First-principles data

compound; space group; system; functional; result; experimental value
O6 Sr2 Te1 Zn1; Fm-3m, No. 225; -; HSE06; enthalpy of formation -2.04 eV/atom; -
elpasolite Cs2NaYF6; Fm-3m, No. 225; -; HSE06; magnetization M 0.00 Bohr magnetons per atom; -
Ag3 As1 Ge2 Yb3; P-62m, No. 189; -; r2SCAN; enthalpy of formation -0.67 eV/atom; -
Al1 Li2 Pt1; F-43m, No. 216; -; phonons alone in PBEsol, at 300 K; electron MFP at room temperature 12.9 nm; -
I1 Pt1 Se1; P42/mmc, No. 131; -; r²SCAN+rVV10; "density ρ 8.36 g/cm^3; energy relative to competing phases 10 meV/atom; cohesive energy (E_coh) 3.73 eV/atom; density of states at the Fermi level 0.21 per eV per atom"; -
La3Au2Sb3; P-6m2; -; r²SCAN+rVV10; enthalpy of formation -1.18 eV/atom; -
Ga2 Li1 O6 Sb1; R3, No. 146; -; PBE, averaged at 300 K; mean hole effective mass mh* 2.87 m_e; -
Ag1 S2 Sb1; C2, No. 5; -; rev-vdW-DF2; density ρ 5.61 g/cm^3; Ag1 S2 Sb1 (miargyrite, C2/c): density 5.25 g/cm³ (specific gravity of mineral)
Se5 Ta3 Te1; P3m1, No. 156; -; r²SCAN+rVV10; "density ρ 8.50 g/cm^3; cohesive energy (E_coh) 5.40 eV/atom"; -
Ga1 In1 Mg5; P4/mmm, No. 123; -; r2SCAN; K0 46 GPa; -
Au2 Ca1 Sr1; Fm-3m, No. 225; -; r2SCAN; "integrated solar absorptance A_sol of an optically flat surface 34 %; plasmonic FOM (−Re ε/Im ε) at 633 nm 1.09; reflectance (633 nm) 60 %; light transmittance τv of a layer of thickness 10 nm under daylight illumination 66 %; reflectance contrast between polarisations at 633 nm 0 points; ratio of the second-largest to the largest principal plasma energy 1"; -
Cd1 Na6 O4; P42/nmc, No. 137; -; r2SCAN; magnetization M 0.00 Bohr magnetons per atom; -
Ag1 Bi1 Cd1 F6; P-6, No. 174; -; the Bethe-Salpeter equation (on r²SCAN's bands); "total oscillator strength per unit volume of the lowest-energy bright exciton 0.33 per nm³; ΔEST 525.8 meV; oscillator strength of the first bright exciton along its strongest polarization direction 0.5 per nm³; lowest singlet exciton binding energy from the Bethe–Salpeter equation 1.670 eV; splitting between the lowest singlet and the lowest bright exciton 1038 meV"; -
B3 Ru1 Zr1; Cmcm, No. 63; wavelength: 450, thickness: 10; PBEsol, from the optical spectrum; free-carrier plasma frequency ωp 3.63 eV; -
Lu1 O6 Sb1 Sr2; R-3, No. 148; -; G₀W₀@r²SCAN (with r²SCAN's spin-orbit coupling added); "theoretical direct QP gap (G₀W₀+SOC) 6.19 eV; theoretical minimum direct gap minus fundamental gap from G0W0 with spin-orbit coupling 0.13 eV"; -
SrAg4Cd; P-6m2; -; r2SCAN; enthalpy of formation -0.20 eV/atom; -